With DFT (r2SCAN), we obtain for NdTm3S6 [P21/m] a valence band edge slope dE_v/dT at 300 K with fixed lattice parameters of 0.20 meV/K, a ZPR_v at fixed lattice constants of 68 meV and a VBM renormalization at 300 K without thermal expansion of 103 meV.

Calculations on hole carriers in Mg₄TeSe₂S [P-4m2, no. 115] with HSE06+SOC yield a Seebeck coefficient α for a doping density of 1e+18/cm³ at 300 K of 650 uV/K, a Seebeck coefficient α for a doping density of 1e+19/cm³ at 300 K of 452 uV/K, a Seebeck coefficient α for a doping density of 1e+20/cm³ at 300 K of 258 uV/K and a Seebeck coefficient α for a doping density of 1e+21/cm³ at 300 K of 79 uV/K.